Simulation summary

## molybdenum cobalt germanide MoCoGe (Pnma), pressure: 4 GPa
DFT (r2SCAN) results
remark: doubtful: the average over energy may be far from the value at the Fermi level itself, and can even change the other way
mean density of states in a window of roughly ±0.4 eV centred on EF: 0.829 states/eV per atom

## strontium copper oxide SrCu2O3 (Pmmn)
DFT-PBEsol results
mean density of states in a window of roughly ±0.4 eV centred on EF: 0.300 states/eV per atom

## vanadium niobium tantalum oxide VNbTaO6 (P42nm), spin-unpolarized
DFT-PBEsol results
mean density of states in a window of roughly ±0.4 eV centred on EF: 0.466 states/eV per atom
relative energy vs. FM start: 209.1 meV per V atom

## strontium palladium lithium arsenide Sr2PdLiAs2 (Pmma)
DFT (r2SCAN) results
mean density of states in a window of roughly ±0.4 eV centred on EF: 0.289 states/eV per atom

## CoNiAl12 intermetallic (P-1), ε_[001] = -1.2%, uniaxial
DFT (r2SCAN) results
mean density of states in a window of roughly ±0.4 eV centred on EF: 0.387 states/eV per atom

## CoAg2Ni6Cu6 intermetallic (Fmm2), pressure: 4 GPa
OFR2 results
mean density of states in a window of roughly ±0.4 eV centred on EF: 0.854 states/eV per atom
near-EF spin polarization: -52.44 %
maximum spin magnetic moment on a single atom: 1.762 Bohr magnetons

## BaSb5O8 (P4/m)
hybrid DFT (HSE06) results
mean density of states in a window of roughly ±0.4 eV centred on EF: 0.143 states/eV per atom

## Sc4GeTe3 (Cmmm), Cmmm ordered phase
r2SCAN-L results
mean density of states in a window of roughly ±0.4 eV centred on EF: 0.532 states/eV per atom

## Sr4In3AuN4 (I4mm)
DFT-PBEsol results
mean density of states in a window of roughly ±0.4 eV centred on EF: 0.377 states/eV per atom

## Ti3ZrRu4 intermetallic (C2/m)
HSEsol results
mean density of states in a window of roughly ±0.4 eV centred on EF: 0.184 states/eV per atom

## Pt2P (P4/mmm)
DFT-PBEsol results
mean density of states in a window of roughly ±0.4 eV centred on EF: 0.385 states/eV per atom

## Re3Pt5 intermetallic (Cmmm)
hybrid DFT (HSE06) results
mean density of states in a window of roughly ±0.4 eV centred on EF: 0.885 states/eV per atom